Calculated properties

[PET-MAD-S 1.6 (machine-learned potential)] V6BiSb in P-6m2, No. 187, under biaxial strain of +2% in the (11-20) plane: volume = 16 Å³/atom
[DFT (r2SCAN)] Ni8In3Bi in P-6m2, No. 187: density of states within about 0.4 eV of the Fermi energy = 0.711 states/eV per atom
[optB88-vdW] Hf2Ta3N5 in R-3m, No. 166: density of states within about 0.2 eV of the Fermi energy = 0.403 states/eV per atom
[DFT-PBEsol] Cu3Mg2CdSb4 in P-42m, No. 111, under an applied pressure of 6 GPa: density of states within about 0.2 eV of the Fermi energy = 0.344 states/eV per atom
[WC] SrCaCu2Sb2 in P-3m1, No. 164, [0001] axis strained uniaxially by +2% (remark: doubtful): density of states within about 0.2 eV of the Fermi energy = 0.090 states/eV per atom
[DFT-PBE] ZrGeSi2O8 in P3m1, No. 156: electron effective mass m* = 0.68 m_0
[PET-OMAD-S (machine-learned potential)] Mg2CdZnS4 in P4mm: volume = 18 Å³/atom
[PET-OMat-S (machine-learned potential)] HfH2 in Fm-3m, No. 225, at the lattice parameters of TiH2 (remark: without LO-TO splitting): highest optical phonon frequency at Γ = 1537 cm⁻¹
[PET-OMat-S (machine-learned potential)] Ru3Co2Ni in P-3m1, No. 164: volume = 12 Å³/atom
[rigid-ion Morse (force field)] BaSrZr2O6 in Cmmm, No. 65 (remark: doubtful): energy relative to the Amm2 phase = 0.29 meV per atom
[DFT-PBEsol] HgGa2S4 in Ama2, No. 40: density = 4.970 g/cm^3, lattice parameter along the a axis = 7.693 Å, cell parameter along the b axis = 7.718 Å, cell parameter along the c axis = 10.54 Å; vs experiment: HgGa2S4 (defect chalcopyrite, I-4): density = 5 g/cm³
[DFT-PBE] NaSi in Fm-3m, No. 225: density of states within about 0.2 eV of the Fermi energy = 0.767 states/eV per atom, average band velocity magnitude at E_F = 6.291 10⁵ m/s, energy relative to the C2/c phase = 936.7 meV per atom